Calculated properties

Crystal & Space group & System & Theory & Remark & Result & experiment \\
\hline
tetragonal HfAgGe$_{2}$ & P4/nmm, tetragonal & - & AM05 & - & density of states within about 0.4 eV of the Fermi level 0.382 states/eV per atom & - \\
monoclinic La$_{2}$Ni$_{2}$Zn & C2/m, monoclinic & - & GGA-PBEsol & - & density of states within about 0.4 eV of the Fermi level 0.800 states/eV per atom; shear modulus (Hill average) 22.78 GPa; Young's modulus (Hill average) 62.45 GPa; Poisson's ratio (Hill average) 0.371; longitudinal speed of sound in a polycrystal 3.766 km/s; transverse speed of sound in a polycrystal 1.706 km/s & - \\
trigonal Ca$_{6}$RhPt & P$\bar{3}$1c, trigonal & neutral Pt$_{\mathrm{Rh}}$, 32-atom cell & GGA-PBEsol & - & density of states within about 0.4 eV of the Fermi level 0.564 states/eV per atom & - \\
tetragonal Ta$_{2}$VPd$_{9}$ & P4/mmm, tetragonal & - & GGA-PBEsol & not the ground state & density of states within about 0.4 eV of the Fermi level 0.882 states/eV per atom; spin polarisation near the Fermi level 49.98 %; largest spin moment on one atom 2.244 μB & - \\
tetragonal TiAu$_{2}$ & I4/mmm, tetragonal & - & optPBE-vdW & - & density of states within about 0.4 eV of the Fermi level 0.701 states/eV per atom; spin polarisation near the Fermi level 25.51 %; largest spin moment on one atom 0.297 μB & - \\
C15 TaV$_{2}$ & Fd$\bar{3}$m, cubic & Sb$_{\mathrm{V}}$, 1 in 16 & DFT-LDA & - & density of states within about 0.4 eV of the Fermi level 0.982 states/eV per atom & - \\
Nb5WCN5 & No. 8 & neutral vacant N site (site 3 of 5), 36-atom host supercell & GGA-PBEsol & - & density of states within about 0.4 eV of the Fermi level 0.288 states/eV per atom & - \\
cubic Hf$_{4}$Co$_{7}$Ge$_{6}$ & Im$\bar{3}$m, cubic & Ni$_{\mathrm{Ge}}$, 1 in 12 & r2SCAN+rVV10 & - & density of states within about 0.4 eV of the Fermi level 0.433 states/eV per atom & - \\
orthorhombic LaCu$_{10}$In & Pmmm, orthorhombic & - & HISS & - & density of states within about 0.4 eV of the Fermi level 0.296 states/eV per atom & - \\
Ta2Si & I4/mcm & - & r²SCAN & - & density of states within about 0.4 eV of the Fermi level 0.542 states/eV per atom & - \\
cubic TiMnFeAl & F$\bar{4}$3m, cubic & - & r²SCAN & doubtful & density of states within about 0.4 eV of the Fermi level 0.563 states/eV per atom; spin polarisation near the Fermi level -8.81 %; largest spin moment on one atom 3.338 μB & - \\
monoclinic Ca$_{5}$Ag & C2/m, monoclinic & neutral Ag$_{\mathrm{i}}$, 36-atom cell & DFT-LDA & - & density of states within about 0.4 eV of the Fermi level 1.064 states/eV per atom & - \\
ZrFe2 & I41/amd & under -1.5% of biaxial strain in the (001) plane & GGA-PBEsol & - & density of states within about 0.4 eV of the Fermi level 0.989 states/eV per atom; spin polarisation near the Fermi level -17.60 %; largest spin moment on one atom 1.676 μB & unstrained ZrFe2 (MgCu2 type, Fd-3m): ordered moment 1.56 μB (for Fe) \\
tetragonal CaZn$_{4}$Al$_{2}$ & I4/mmm, tetragonal & - & optB86b-vdW & - & density of states within about 0.4 eV of the Fermi level 0.392 states/eV per atom & - \\
trigonal ordered Hf$_{2.5}$Zr$_{0.5}$CN$_{2}$ & P$\bar{3}$m1, trigonal & neutral V$_{\mathrm{Hf}}$ (site 2 of 3), 36-atom cell & rev-vdW-DF2 & - & density of states within about 0.4 eV of the Fermi level 0.230 states/eV per atom & - \\
NbW2Al & Immm & - & GGA-PBEsol & - & density of states within about 0.4 eV of the Fermi level 0.879 states/eV per atom; shear modulus (Hill average) 55.70 GPa; Young's modulus (Hill average) 154.4 GPa; Poisson's ratio (Hill average) 0.386; longitudinal speed of sound in a polycrystal 4.829 km/s; transverse speed of sound in a polycrystal 2.084 km/s & - \\